Calculated properties

rev-vdW-DF2 gives the band of the rock of CH3 bonded to C (mixed with the C-C stretch of CH3 bonded to C; N-C stretch of CH2 bonded to C and N; the 2nd highest in wavenumber of 3 such; one mode per cell) at the reacting site after the step O-H* + Hf(NEtMe)4 → O-Hf(NEtMe)3* + HNEtMe on (2×1)-reconstructed Si(100) surface with each dimer capped by one OH and one H and all OH on the same side of the row (1.2 nm² cell) (remark: not checked against measurements; the product may have lower forms) an IR intensity per cell from the dynamic dipole normal to the surface of 25 km/mol.
r2SCAN gives an O atom (neighbours Ga at 1.80 Å (which has 4 O), In at 2.07 Å (6 O), In at 2.20 Å (4 O); 2.87 Å from the defect) at an O vacancy with one H 2.6 Å away (charge -1; as H on metal; the missing O was bonded to 2 In and 1 Ga; the metals nearest to the vacant site are Ga at 1.6 Å, In at 1.9 Å, In at 2.0 Å, Ga at 3.6 Å and In at 3.7 Å) in amorphous InGaO_x (In/Ga = 1/1) (remark: such values missed their lab check; a learned potential made the glass; metals trap two of the electrons, and in HSE06 such forms are almost never as stable as charge +1) a ¹⁷O quadrupolar coupling constant C_Q of 5.22 MHz and an EFG asymmetry parameter η of 0.70.
PW6B95-D3(BJ)//ωB97X-D3(BJ) gives the pre-reaction complex of the gas-phase ligand exchange SiH2F2 + BH3 → SiH3F + BH2F (singlet) (remark: not checked against measurements) an enthalpy change from the free reactants at 298 K of -74.3 kJ/mol.
r2SCAN predicts that Ru migration by the vacancy mechanism in Mo3Si [Pm-3n] (on Mo's site, paired with a vacancy of Mo) has a Bader charge of Ru in the lowest-energy configuration of -0.48 e, a magnetic moment of the ruthenium atom in the minimum-energy configuration of 0 Bohr magnetons, a relaxation volume Ω_rel of the lowest-energy state of -7.9 Å³, a nearest ruthenium-molybdenum separation in the lowest-energy state of 2.53 Å and a nearest ruthenium-silicon separation in the lowest-energy state of 2.57 Å.
r2SCAN with HSE06 band edges predicts that the Ar interstitial in ordered Mg0.125Zn0.875Se [F-43m] (an ordered alloy, in the growth that favours it most, with chemical potentials relative to the elements of 0 eV for Ar) (remark: a lower state may be missing; not checked against measurements) has a charge-state 0 formation energy (E_F at the VB maximum) of 3.60 eV and a defect formation enthalpy with the Fermi energy at midgap of 3.60 eV.
r2SCAN + transition-state theory with a kT/h prefactor predicts that an As dangling bond on an As–As pair whose other back-bonds go to two Ga, near the Al2O3/As-terminated GaAs(001) interface (1.6 Å into the GaAs from interface 2, the lower As-terminated (001) face of GaAs against Al2O3, total charge 0, reaction: As-H → H in one of that atom's back bonds) (remark: one path at one site in one model; the bonds that change differ from those named; the reactants have a lower arrangement; not checked against measurements) has a common logarithm of the forward rate coefficient in s⁻¹, with zero-point correction, at 125 °C of 7.7 and a common logarithm of the forward rate coefficient in s⁻¹, with zero-point correction, at 400 °C of 10.0.
binary-encounter-Bethe (BEB) theory on G0W0 levels//ωB97X-D3(BJ) gives gaseous OAc (name: the neutral radical of the acetato ligand) (remark: not checked against measurements) a total ionization cross section at an incident electron energy of 12 eV of 0.0232 Å², a total ionization cross section at an incident electron energy of 15 eV of 0.383 Å², a total ionization cross section at an incident electron energy of 20 eV of 1.70 Å², a total ionization cross section at an incident electron energy of 30 eV of 4.12 Å², a total ionization cross section at an incident electron energy of 50 eV of 6.51 Å² and a total ionization cross section at an incident electron energy of 70 eV of 7.30 Å².
r2SCAN+rVV10 gives single Ga atom on free-standing monolayer 1H-WS2 with one S of the top layer substituted by O (remark: not checked against measurements) a penetration barrier from above, relative to the landing site of 5.77 eV and a ΔE‡ for upward passage through the sheet, relative to the landing site on the lower face of 5.38 eV.
LAK on r2SCAN geometries predicts that GaAs (F-43m) with B replacing 1.56% of the Ga atoms (3.4×10²⁰ cm⁻³) (periodic array of neutral dopants, at the undoped r2SCAN lattice, no spin-orbit coupling) (remark: not checked against measurements) has an electron–dopant scattering potential (rms matrix element × cell volume) for states 0.96 Å⁻¹ apart and 0.43 eV from the band edge of 120 eV Å³.
r2SCAN gives a Zn atom (bonded to 4 O; 2.80 Å from the defect) at interstitial H (charge -1; as H on metal; nearest metals In at 1.8 Å, In at 2.2 Å, Ga at 2.7 Å, Zn at 2.8 Å and Ga at 2.9 Å) in amorphous InGaZnO_x (In/Ga/Zn molar ratio 2/1/2) (remark: such values missed their lab check; a learned potential made the glass; usually not the lowest form at this charge) a ⁶⁷Zn quadrupole coupling C_Q (eQV_zz/h) of -17.6 MHz and an EFG asymmetry parameter η of 0.79.
transition-state theory on r2SCAN+rVV10 gives one NO molecule in a-SiO2 (normal density, bond-switching model) (at one cell's bottleneck, in a ring of 7 Si and 7 O atoms, centred 2.3 Å from the nearest atom of the undisturbed glass, closest contact N to O 2.52 Å) (remark: not checked against measurements; the glass is a bond-switching model; the search can miss sites where the gas takes an electron or reacts; uncertain by an order of magnitude or more; a real film may be far more permeable) a log₁₀[P/(mol m⁻¹ s⁻¹ Pa⁻¹)] (that cell, dilute gas, 25 °C) of -28.2, a log₁₀[P/(mol m⁻¹ s⁻¹ Pa⁻¹)] (that cell, dilute gas, 200 °C) of -23.6, a log₁₀[P/(mol m⁻¹ s⁻¹ Pa⁻¹)] (that cell, dilute gas, 400 °C) of -21.2 and a log₁₀[P/(mol m⁻¹ s⁻¹ Pa⁻¹)] (that cell, dilute gas, 900 °C) of -18.7.
ωB97M-V/SMD//B3LYP-D4 predicts that the second intermediate species in Si–N bond rupture through attack of HF2⁻ on SiF3-NHSiH3 (a molecular model of silicon nitride) in aqueous medium (6 further explicit waters, etchant at 1 mol/L, associative path; at this point: adduct) has a Si-N WBO (bond to leaving group) of 0.72, an intrinsic atomic orbital partial charge on the central silicon atom of 1.95 e, an IAO atomic charge on the departing N atom of -1.19 e and a Si-O Wiberg bond order (new bond) of 0.70.
rev-vdW-DF2 gives the reaction HI* → H* + I* on Ru(0001) precovered with 1.9 (EtCp) per nm² (1.59 nm² cell) (remark: this method missed its lab check on clean surfaces' barriers; any barrier to entering the layer is left out) a transition-state energy relative to the gas-phase reactant of -0.55 eV.
RPBE at r2SCAN's lattice predicts that an Al interstitial in α-alumina [R-3c] (charge +1, C3 symmetry, atom: the defect's Al, with 6 O and 2 Al as neighbours) has a highest local vibrational mode (LVM) frequency with only this atom allowed to move of 590 cm⁻¹.
PBEsol on HSE06 geometries predicts that a substitutional Si impurity at the Al site paired with a vacant Al site in aluminum nitride (charge -1, spin 1/2, about C1 symmetry, nucleus: Al with 4 N at 1.87 to 1.90 Å, 1.87 Å from the atom with the most spin, the lower in isotropic coupling's size of 2 such) (remark: the isotropic part lacks core polarization) has an isotropic ²⁷Al HFCC of -20.5 MHz and a ²⁷Al dipolar hyperfine coupling b (A_∥ = a_iso + 2b) of 1.05 MHz.
rev-vdW-DF2 gives atomic Si on the stepped (211) facet of Rh (1.4 Si atoms/nm², most stable site) a perpendicular height of silicon measured from the outermost atoms of the clean surface of 0.46 Å, a nearest-neighbor Si–Rh distance of 2.37 Å and a Si Bader charge of 0.69 e.